{"formula": "ε-Al₈Fe₅", "xc": "PBEsol", "density of states within about 0.4 eV of the Fermi level [states/eV per atom]": 0.536, "spin polarisation near the Fermi level [%]": -49.71, "largest spin moment on one atom [μB]": 1.821}
{"formula": "ordered W₀.₅Mo₀.₅C", "sg": "Imm2, #44", "xc": "r2SCAN", "lattice constant a [Å]": 2.911, "lattice constant b [Å]": 11.31, "lattice constant c [Å]": 5.045, "density [g/cm³]": 12.15, "mean distance to the nearest neighbour [Å]": 2.191, "shortest distance between two atoms [Å]": 2.187}
{"formula": "GaAg₃Au₁₂", "sg": "P4/mmm, #123", "case": "neutral Au monovacancy (VAu) (site 3 of 5), 32-atom supercell", "xc": "r2SCAN+D3(BJ)+SOC", "density of states within about 0.4 eV of the Fermi level [states/eV per atom]": 0.312}
{"formula": "Co₂La₂Mg", "sg": "Immm, #71", "case": "(010) slab, slab thickness = 8.6 Å", "xc": "r2SCAN", "work function [eV]": 3.25}
{"formula": "Nb4Mo3Rh", "sg": "Pmmm", "case": "W substituting for Nb (next to 4 Mo and 4 Rh), 1 in 16", "xc": "r2SCAN", "lattice constant a [Å]": 3.218, "lattice constant b [Å]": 4.546, "lattice constant c [Å]": 8.987, "mean distance from the doped site to its 8 nearest neighbours [Å]": 2.733, "change in volume per atom [%]": -0.357}
{"formula": "InSbS", "sg": "C2/m, #12", "xc": "LDA", "remark": "without LO-TO splitting", "highest zone-center phonon frequency [cm-1]": 276}
{"formula": "zirconium tritelluride (ZrTe₃)", "sg": "P2₁/m, #11", "case": "Te-site Br (BrTe) (site 3 of 3), 1-in-24 replacement", "xc": "rVV10", "remark": "doubtful", "density of states within about 0.4 eV of the Fermi level [states/eV per atom]": 0.309}
{"formula": "Au2Zn2In", "sg": "P4/mbm", "case": "neutral Au-on-In antisite, 30-atom cell", "xc": "r2SCAN", "mean outward shift of the defect site's first shell of neighbours [Å]": -0.077, "largest shift of a host atom [Å]": 0.114}
{"formula": "Bi₂TiHf₃P₂", "sg": "P3m1, #156", "case": "P-site O (OP) (next to 3 Hf and 3 Ti), doped with 25% oxygen", "xc": "HISS+SOC", "density of states within about 0.4 eV of the Fermi level [states/eV per atom]": 0.319}
{"formula": "Pd8Te", "sg": "I4/mmm", "case": "(100) surface, 8.3 Å film", "xc": "r2SCAN", "work function [eV]": 4.74}
{"formula": "Ag₆SrAs₂", "sg": "P4/mmm, #123", "case": "Ag-site In (InAg) (site 1 of 3), 1-in-24 replacement", "xc": "r2SCAN", "density of states within about 0.4 eV of the Fermi level [states/eV per atom]": 0.312}
{"formula": "CuTiGeSi", "sg": "P4/nmm, #129", "case": "(101) slab, slab thickness = 10.0 Å", "xc": "BEEF-vdW", "work function [eV]": 5.13}